First-principles data

We ran PBEsol on the band of the symmetric Si-C stretch of CH3 bonded to Si (mixed with the symmetric Si-O stretch of O bonded to two Si; one mode per cell) at the reacting site before the step O-SiMe3* + Al2Me6 → O-Al2Me5* + SiMe4 (earlier: SiMe3(NMe2) binds at O-H and loses NMe2 as HNMe2) on low-cristobalite SiO<sub>2</sub>(101) (single-silanol coverage: 4.9 nm⁻²) (1.6 nm² cell) (remark: not checked against measurements; less sure, as it couples to atoms that were held; rough, from few k-points) and found that its in-plane IR intensity per cell (x + y) is 120 km/mol.